crystal; space group; case; functional; result
trigonal NiPTe; P3m1; -; optB88-vdW; electronic DOS in a window of about ±0.4 eV centered on the Fermi energy 0.459 states/eV per atom
ScAgAl; Amm2; -; PBEsol; "electronic DOS in a window of about ±0.4 eV centered on the Fermi energy 0.694 states/eV per atom; maximum phonon frequency at Γ (simulation cell) 306.1 1/cm"
monoclinic Y₂ZrC₃; C2/m; -; PBEsol; "electronic DOS in a window of about ±0.4 eV centered on the Fermi energy 0.629 states/eV per atom; maximum phonon frequency at Γ (simulation cell) 551.4 1/cm"
tetragonal Nb₄Ni₄SiGe₃; I4mm; under uniaxial strain of +1.5% in the [110] direction; PBEsol; "electronic DOS in a window of about ±0.4 eV centered on the Fermi energy 0.722 states/eV per atom; strain-induced change in total energy 1.762 meV/atom; stress along the uniaxial loading direction (positive for tension) 2.573 GPa"